Computed values

crystal & symmetry & system & theory & remark & result \\
\hline
fragmentation pathway [ZnFBr]⁺ → ZnBr + [F]⁺ (gas phase) & - & - & ωB97M-V//ωB97X-D3(BJ) & not checked against measurements & 0 K dissociation energy 11.46 eV \\
α-quartz SiO2 & P3221 & F on O's site next to S on O's site, charge -1 & r2SCAN & such values missed their lab check & O 1s initial-state CLS (binding-energy scale, perfect-crystal reference) of one atom at a distance of 1.8 Å from the defect centre -1.48 eV; O 1s initial-state CLS (binding-energy scale, perfect-crystal reference) of one atom at a distance of 2.0 Å from the defect centre -1.25 eV; O 1s initial-state CLS (binding-energy scale, perfect-crystal reference) of one atom at a distance of 3.0 Å from the defect centre -0.91 eV; O 1s initial-state CLS (binding-energy scale, perfect-crystal reference) of one atom at a distance of 3.1 Å from the defect centre -0.96 eV; O 1s initial-state CLS (binding-energy scale, perfect-crystal reference) of one atom at a distance of 3.2 Å from the defect centre -0.94 eV; O 1s initial-state CLS (binding-energy scale, perfect-crystal reference) of one atom at a distance of 3.7 Å from the defect centre -0.90 eV \\
amorphous In-Zn mixed oxide with a molar In-to-Zn ratio of 5:1 & - & 12 Zn atoms, no defects, quench #1 & r2SCAN & not checked against measurements; a learned potential made the glass & std dev of initial-state ΔBE(Zn 1s) over atomic sites 0.24 eV; min. Zn 1s ΔE$_{B}$ (initial state, vs. mean) -0.48 eV; maximum initial-state Zn 1s binding-energy shift relative to the mean over these atoms 0.45 eV \\
the gas-phase dissociative electron attachment e⁻ + ZnEt2(NHMe2) → ZnEt(NHMe2) + C2H5⁻ & - & - & PBE0-D3(BJ)//ωB97X-D3(BJ) & not checked against measurements & reaction threshold energy from thermochemistry at 0 K 3.15 eV \\